{"compound": "In2GaAl3P6", "space_group": "P-4m2", "system": "-1% biaxial strain in the (110) plane", "method": "PBEsol", "relative change in the (110) interplanar spacing [%]": 1.028}
{"compound": "strontium lanthanum gallate (SrLaGaO₄)", "space_group": "I4mm, tetragonal", "system": "biaxially strained by +0.75% in the (110) plane", "method": "PBEsol", "relative change in the (110) interplanar spacing [%]": -0.616}
{"compound": "Sr3HfTi2O9", "space_group": "P4/mmm", "system": "+0.8% biaxial strain in the (110) plane", "method": "r2SCAN", "relative change in the (110) interplanar spacing [%]": -0.510}
{"compound": "Ba₃Mo₂O₇", "space_group": "I4/mmm, tetragonal", "system": "biaxially strained by -2% in the (110) plane", "method": "PBEsol", "relative change in the (110) interplanar spacing [%]": 1.591}
{"compound": "InPPt₅", "space_group": "P4/mmm, tetragonal", "system": "biaxially strained by -0.5% in the (110) plane", "method": "PBE", "relative change in the (110) interplanar spacing [%]": 0.380}
{"compound": "sodium tetrafluoroaurate (NaAuF₄)", "space_group": "I4/mcm, tetragonal", "system": "biaxially strained by -1% in the (110) plane", "method": "PBE", "relative change in the (110) interplanar spacing [%]": 0.580}
{"compound": "Ag₄GdLaSn₄", "space_group": "P4mm, tetragonal", "system": "biaxially strained by -1% in the (110) plane", "method": "PBEsol", "relative change in the (110) interplanar spacing [%]": 1.050}
{"compound": "TiTaNbCo9", "space_group": "P4mm", "system": "-1.5% biaxial strain in the (110) plane", "method": "PBEsol", "relative change in the (110) interplanar spacing [%]": 1.019}
{"compound": "Ga2AlAs3", "space_group": "P-4m2", "system": "+4.5% biaxial strain in the (110) plane", "method": "PBEsol", "relative change in the (110) interplanar spacing [%]": -4.526}
{"compound": "Sr2FeNbO6", "space_group": "P4/mmm", "system": "+3% biaxial strain in the (110) plane", "method": "r2SCAN", "relative change in the (110) interplanar spacing [%]": -2.021}
{"compound": "NaPb3", "space_group": "P4/mmm", "system": "-0.75% biaxial strain in the (110) plane", "method": "r2SCAN", "relative change in the (110) interplanar spacing [%]": 1.199}
{"compound": "O₄TiV", "space_group": "I4̄m2, tetragonal", "system": "biaxially strained by +1% in the (110) plane", "method": "PBEsol", "relative change in the (110) interplanar spacing [%]": -1.043}
{"compound": "Co₆FePt", "space_group": "P4/mmm, tetragonal", "system": "biaxially strained by -0.75% in the (110) plane", "method": "PBEsol", "relative change in the (110) interplanar spacing [%]": 0.545}
{"compound": "Bi₂ClO₄Y", "space_group": "P4/mmm, tetragonal", "system": "biaxially strained by +1.5% in the (110) plane", "method": "PBEsol", "relative change in the (110) interplanar spacing [%]": -0.518}
{"compound": "BaCaO₆Ti₂", "space_group": "P4/mmm, tetragonal", "system": "biaxially strained by +1.2% in the (110) plane", "method": "LDA", "relative change in the (110) interplanar spacing [%]": -0.763}
{"compound": "HfZr2Ti2N5", "space_group": "I4/mmm", "system": "+1.2% biaxial strain in the (110) plane", "method": "PBE", "relative change in the (110) interplanar spacing [%]": -0.485}
{"compound": "yttrium oxide (Y₂O₃)", "space_group": "P4̄2₁c, tetragonal", "system": "biaxially strained by +0.8% in the (110) plane", "method": "r2SCAN", "relative change in the (110) interplanar spacing [%]": -0.558}
{"compound": "Al₆HgZn", "space_group": "P4/mmm, tetragonal", "system": "biaxially strained by -1.2% in the (110) plane", "method": "r2SCAN", "relative change in the (110) interplanar spacing [%]": 0.895}
{"compound": "Al₂NP", "space_group": "P4̄m2, tetragonal", "system": "biaxially strained by +1.6% in the (110) plane", "method": "PBE", "relative change in the (110) interplanar spacing [%]": -1.467}
{"compound": "AlAs₃In₂", "space_group": "I4̄m2, tetragonal", "system": "biaxially strained by -1.2% in the (110) plane", "method": "PBE", "relative change in the (110) interplanar spacing [%]": 1.202}
{"compound": "anatase-type zirconia", "space_group": "I4₁/amd, tetragonal", "system": "biaxially strained by -2% in the (110) plane", "method": "PBEsol", "relative change in the (110) interplanar spacing [%]": 2.563}
{"compound": "HfO₈Ti₂W", "space_group": "P4̄m2, tetragonal", "system": "biaxially strained by +3% in the (110) plane", "method": "PBE", "relative change in the (110) interplanar spacing [%]": -3.164}
{"compound": "SbSmTe", "space_group": "P4/nmm, tetragonal", "system": "biaxially strained by +2% in the (110) plane", "method": "PBE", "relative change in the (110) interplanar spacing [%]": -0.586}
{"compound": "NNbTa", "space_group": "P4/nmm, tetragonal", "system": "biaxially strained by -2% in the (110) plane", "method": "PBEsol", "relative change in the (110) interplanar spacing [%]": 1.401}